DFT results

| Compound | Space group | Method | Result |
|---|---|---|---|
| Ag5BiS4 | Pmmn | r2SCAN meta-GGA | V/N 22 Å³ per atom |
| Cs2KAsO4 | No. 11 | r²SCAN shifted to the HSE06 gap | energy at which direct absorption first reaches 1 per micrometre 6.13 eV; calculated absorption onset energy minus bandgap 0.69 eV; energy at which direct absorption first reaches 10 per micrometre 6.74 eV; direct optical absorption coefficient α at λ = 589 nm 0.00 per μm; ideal solar cell efficiency η (thickness L = 0.5 μm, direct absorption) 0.0 % |
| K2CoNpO6 | No. 139 | r²SCAN+U | calculated VBM–CBM gap 0.8 eV |
| Ga | No. 12 | r2SCAN meta-GGA | plasma frequency ωp 10.72 eV; square root of the mean-square Fermi velocity 15.6 ×10⁵ m/s; product of resistivity and mean free path 6.96 ×10⁻¹⁶ Ω m²; lowest free-carrier plasma energy 10.07 eV; max. plasma freq. 11.89 eV; ρ × λ (best axis) 5.89 ×10⁻¹⁶ Ω m² |